Simulation summary

A neutral Ga-site vacancy in CuAu-ordered Ga₂AsP (Ga-rich) was studied in r²SCAN, where its formation energy without structural relaxation equals 4.51 eV. A La substitutional on Sr in orthorhombic SrLuCuS₃ (#63) (in the growth that favours it most) was studied in r²SCAN with HSE06 band edges, where its energy of formation for net charge +1 with the electron chemical potential at the VBM equals -1.06 eV and its energy of formation for net charge 0 with the electron chemical potential at the VBM equals 1.17 eV. a (110)-oriented elpasolite Rb₂KBiF₆ surface (top layer 2 F, then Rb₂KBiF₂, from the bulk band edges) was studied in HSE, where its electron affinity equals 0.5 eV. The (001) surface of BaMnO(BO3) (Pnma) (ending in O over B, 2 O, Ba and O) was studied in r²SCAN+U, where its outward shift δz of outer O atoms with respect to mid-slab equals -2.06 Å. Within r²SCAN, the (111) surface of BiAuOTe (P4/nmm) (ending in half a plane of Au over Bi, from the bulk band edges) is found to have an IP of 4.7 eV. a (101)-oriented tetragonal CaCo₂As₂ surface (#139) (top layer a half-occupied layer of Ca, then Co) was studied in r²SCAN, where its electron work function equals 3.2 eV. Within r²SCAN, a (001)-oriented monoclinic Ca₂Pt₂Al surface (#15) (top layer Al, then Ca and, on the other side, top layer Ca, then 2 Pt) is found to have an average surface formation energy of 1.24 J m-2 and a mean direction-averaged surface stress (tensile positive) of 1.3 N/m. Within r²SCAN+rVV10, rhombohedral AmAt₃ (#148) is found to have a layer exfoliation energy of 13.3 meV/Å², an energy of exfoliation of 85 meV atom⁻¹, a work function W of the 2D sheet of 5.83 eV and a net moment μ_net of the free-standing layer of 6 μB per formula unit. Within r²SCAN+rVV10 with HSE06 band edges, the O self-interstitial in antiperovskite K₃OI (in the growth that favours it most) (remark: further charges may be stable) is found to have a formation energy with the Fermi level at midgap of 0.71 eV. A F substitutional on Se in hexagonal MoSeS (#187) was studied in HSE (remark: further charges may be stable), where its charge-state transition level (+/0) referenced to the VBM equals 0.90 eV and its donor ionization energy (+/0) equals 0.09 eV. Interstitial H in Cu2ZnSiTe2S2 (C2) was studied in HSE, where its charge-state transition level (+/−) referenced to the VBM equals 0.66 eV and its charge-state transition level (+/−) under the CBM equals 1.12 eV. Within HSE, a (011)-oriented monoclinic C₁₂H₁₀N₂O₄SZn surface (#15) (top layer H (out of CH₃), then N (out of HNO), CH (out of C₂H), C (out of C₂H), H, HO (out of HNO), CH₂ (out of CH₃) and H, from the bulk band edges) is found to have an electron affinity of 3.8 eV. Within r²SCAN with HSE06 band edges, a F substitutional on O in tetragonal CuBO₂ (#122) (in the growth that favours it most) is found to have an energy of formation for net charge +1 with the electron chemical potential at the VBM of 0.16 eV, an energy of formation for net charge 0 with the electron chemical potential at the VBM of 2.52 eV and an energy of formation for net charge -1 with the electron chemical potential at the VBM of 4.93 eV. rhombohedral PaHS₂ (#160) was studied in r²SCAN+rVV10, where its enthalpy of formation equals -1.4 eV atom⁻¹. Within HSE, the (01-1) surface of C4H20MnN4O18V6 (P-1) (ending in H (out of O2H2) over half a plane of H, COH (out of C2OH2), half a plane of H, 2 N, CH (out of C2OH2), half a plane of H, VO2, H, O2H (out of O2H2) and O, from the bulk band edges) is found to have an IP of 6.2 eV. Within HSE, a N substitutional on S adjacent to a W-site vacancy in tungstenite (WS₂) (#194) is found to have a M_tot (q = 0) of 1 μB and a M_tot (q = -2) of 1 μB.